Simulation summary

Crystal; Symmetry; Method; Result
CsScSiO4; F-43m, no. 216; r2SCAN meta-GGA; average volume per atom 20.2 Å3/atom
K2AgBSe4; P-1, no. 2; r2SCAN+rVV10; net spin moment 0.00 Bohr magnetons per atom